amorphous ZrF4, reaction Zr* + 4 F* + 4 H2(g) → Zr vacancy + ZrH4(g) + 4 HF(g) at a top Zr atom (originally bonded to 6 F), 1.39 nm² cell by HSE06-D3(BJ)//r2SCAN+rVV10 (remark: r2SCAN+rVV10 missed its lab check on which materials etch; one site of one small amorphous model) -> overall ΔE per removed atom 11.67 eV
ScF3 bulk [Pm-3m], etch reaction ScF3(s) + 2 PEt3(g) → ScF3(PEt3)2(g) by r2SCAN+rVV10 -> overall ΔE per removed atom 1.36 eV